| formula | case | method | remark | log10 of the desorption rate constant in s⁻¹ (200 °C) | log10 of the desorption rate constant in s⁻¹ (300 °C) | log10 of the desorption rate constant in s⁻¹ (400 °C) |
|---|---|---|---|---|---|---|
| NH3 adsorbed on Ru/Si-terminated CsCl-type RuSi(110) | - | detailed balance with unit sticking on RPBE//rev-vdW-DF2 | the same calculation in rev-vdW-DF2 missed its lab check on binding energies | 10.9 | 11.6 | 12.1 |
| MoF$_5$/Mo(110) | - | detailed balance with unit sticking on optB88-vdW//rev-vdW-DF2 | the same calculation in rev-vdW-DF2 missed its lab check on binding energies; some starts fell apart, so it may be short-lived | -24.1 | -16.7 | -11.6 |
| CH$_3$N(CH$_3$)CH$_2$CHNCH$_3$ adsorbate on CoSi$_2$(111), Si-terminated | - | detailed balance with unit sticking on rev-vdW-DF2 | this method missed its lab check on binding energies | -1.1 | 2.5 | 5.0 |
| HCN adsorbed on Ru(0001) | - | detailed balance with unit sticking on RPBE//rev-vdW-DF2 | the same calculation in rev-vdW-DF2 missed its lab check on binding energies | 4.3 | 6.4 | 8.0 |
| Al(CH$_3$CH(CH$_2$)CH$_3$)2(Me-amd) adsorbate on the (Al,Rh)-terminated RhAl(110) slab | Me-amd: N,N'-dimethylacetamidinate | detailed balance with unit sticking on optB88-vdW//rev-vdW-DF2 | the same calculation in rev-vdW-DF2 missed its lab check on binding energies | -0.2 | 3.6 | 6.3 |
| SiF$_2$/Ir(211) | - | detailed balance with unit sticking on optB88-vdW//rev-vdW-DF2 | the same calculation in rev-vdW-DF2 missed its lab check on binding energies | -17.5 | -11.6 | -7.4 |
| cyclo-CH(SiH$_3$)CHCHCHCH_ads at the Co/Si-terminated CoSi(100) surface | - | detailed balance with unit sticking on optB88-vdW//rev-vdW-DF2 | the same calculation in rev-vdW-DF2 missed its lab check on binding energies; some starts fell apart, so it may be short-lived | -2.5 | 1.1 | 3.7 |
| CH$_2$CHOH/W(110) | - | detailed balance with unit sticking on RPBE//rev-vdW-DF2 | the same calculation in rev-vdW-DF2 missed its lab check on binding energies | 7.8 | 9.6 | 10.8 |
| Si$_2$H$_6$ on the silicon-terminated IrSi(011) surface, Miller index referred to axes b < a < c | - | detailed balance with unit sticking on rev-vdW-DF2 | this method missed its lab check on binding energies; some starts fell apart, so it may be short-lived | 11.0 | 11.7 | 12.2 |
| Al(CH$_3$)$_3$ adsorbed on θ-CuAl$_2$(001) with Al termination | - | detailed balance with unit sticking on optB88-vdW//rev-vdW-DF2 | the same calculation in rev-vdW-DF2 missed its lab check on binding energies | 6.9 | 8.7 | 9.9 |
| HCHO adsorbed on Al-terminated RuAl(100) | - | detailed balance with unit sticking on optB88-vdW//rev-vdW-DF2 | the same calculation in rev-vdW-DF2 missed its lab check on binding energies | -3.8 | -0.3 | 2.2 |
| SiHCl$_3$(ads) on Si-terminated WSi$_2$(112), tetragonal phase | - | detailed balance with unit sticking on r²SCAN+rVV10//rev-vdW-DF2 | the same calculation in rev-vdW-DF2 missed its lab check on binding energies | 12.1 | 12.7 | 13.1 |
| cyclo[CH$_2$CH$_2$CH$_2$CH$_2$CH$_2$CH$_2$] adsorbate on the Si-terminated (110) surface of Mo$_5$Si$_3$ | - | detailed balance with unit sticking on optB88-vdW//rev-vdW-DF2 | the same calculation in rev-vdW-DF2 missed its lab check on binding energies | 9.2 | 10.2 | 10.8 |
| Al(hfac)(CH3)2 adsorbed on Rh(211) | hfac: hexafluoroacetylacetonate | detailed balance with unit sticking on rev-vdW-DF2 | this method missed its lab check on binding energies; some starts fell apart, so it may be short-lived | -9.1 | -4.1 | -0.6 |
| CH$_2$CHNH$_2$ on the Ni/Si-terminated NiSi(010) surface (b < a < c setting) | - | detailed balance with unit sticking on optB88-vdW//rev-vdW-DF2 | the same calculation in rev-vdW-DF2 missed its lab check on binding energies | -5.0 | -0.8 | 2.1 |
| SiH$_3$Br on Si-terminated h-MoSi$_2$(10$\bar{1}$1) | - | detailed balance with unit sticking on r²SCAN+rVV10//rev-vdW-DF2 | the same calculation in rev-vdW-DF2 missed its lab check on binding energies | 11.7 | 12.2 | 12.5 |
| adsorbed CH$_3$CH(CH$_3$)NCH$_2$ on Al/Co-terminated CoAl(110) | - | detailed balance with unit sticking on RPBE//rev-vdW-DF2 | the same calculation in rev-vdW-DF2 missed its lab check on binding energies | 10.1 | 11.5 | 12.5 |
| PF$_3$ on the silicon-terminated PtSi(011) surface, Miller index referred to axes b < a < c | - | detailed balance with unit sticking on r²SCAN+rVV10//rev-vdW-DF2 | the same calculation in rev-vdW-DF2 missed its lab check on binding energies | 9.9 | 11.0 | 11.8 |
| Ni(Me-amd)2 adsorbed on Ni-terminated δ-Ni2Si(100) (axes b < a < c) | Me-amd: N,N'-dimethylacetamidinate | detailed balance with unit sticking on RPBE//rev-vdW-DF2 | the same calculation in rev-vdW-DF2 missed its lab check on binding energies | 2.0 | 5.3 | 7.7 |
| SiH3OH adsorbed on Si-terminated Mo3Si(110) | - | detailed balance with unit sticking on r²SCAN+rVV10//rev-vdW-DF2 | the same calculation in rev-vdW-DF2 missed its lab check on binding energies | -0.2 | 2.8 | 5.0 |
| adsorbed Al(C5H7O2)Cl$_2$ on the mixed Al–Sc-terminated (111) facet of Al$_3$Sc | acac: acetylacetonate | detailed balance with unit sticking on r²SCAN+rVV10//rev-vdW-DF2 | the same calculation in rev-vdW-DF2 missed its lab check on binding energies | -1.0 | 2.5 | 4.9 |
| CH$_3$NCH$_2$/HfSi(210) adsorption system (Si-terminated surface, crystal axes chosen so that b < c < a) | - | detailed balance with unit sticking on r²SCAN+rVV10//rev-vdW-DF2 | the same calculation in rev-vdW-DF2 missed its lab check on binding energies | -0.5 | 2.7 | 4.9 |
| ScBr$_3$ on the Sc/Si-terminated ScSi(010) surface (c < a < b setting) | - | detailed balance with unit sticking on rev-vdW-DF2 | this method missed its lab check on binding energies; the program warned about an electronic state | -24.6 | -17.3 | -12.2 |
| N$_2$H$_4$* on the Mo/N-terminated β-Mo$_2$N(001) surface | - | detailed balance with unit sticking on rev-vdW-DF2 | this method missed its lab check on binding energies | -1.1 | 2.0 | 4.3 |
| Al(N(CH3)2)2Cl adsorbed on Al/Ir-terminated IrAl(110) | - | detailed balance with unit sticking on rev-vdW-DF2 | this method missed its lab check on binding energies | -10.9 | -5.6 | -1.8 |
| SiCl3CH3 adsorbed on Si-terminated ZrSi2(021) (axes c < a < b) | - | detailed balance with unit sticking on rev-vdW-DF2 | this method missed its lab check on binding energies | 12.4 | 12.9 | 13.3 |
| Ti(N(CH3)2)4 adsorbed on Si-terminated C54-TiSi2(111) | - | detailed balance with unit sticking on rev-vdW-DF2 | this method missed its lab check on binding energies | 4.2 | 7.3 | 9.5 |
| adsorbed CH$_3$C(CH$_3$)O on Si/Ti-terminated Ti$_5$Si$_3$(0001) | - | detailed balance with unit sticking on RPBE//rev-vdW-DF2 | the same calculation in rev-vdW-DF2 missed its lab check on binding energies; its magnetic state may differ from rev-vdW-DF2's; the program warned about an electronic state | 2.8 | 5.4 | 7.3 |
| CH3Br adsorbed on N-terminated ε-TaN(10-11) | - | detailed balance with unit sticking on rev-vdW-DF2 | this method missed its lab check on binding energies | 2.3 | 4.5 | 6.0 |
| Cu(dmap)2 adsorbed on Cu(111) | dmap: 1-dimethylamino-2-propoxide | detailed balance with unit sticking on r²SCAN+rVV10//rev-vdW-DF2 | the same calculation in rev-vdW-DF2 missed its lab check on binding energies | -9.7 | -4.8 | -1.5 |
| SiClF$_3$ on Si-terminated MnP-type RhSi(011), axes b < a < c | - | detailed balance with unit sticking on r²SCAN+rVV10//rev-vdW-DF2 | the same calculation in rev-vdW-DF2 missed its lab check on binding energies | 12.2 | 12.7 | 13.0 |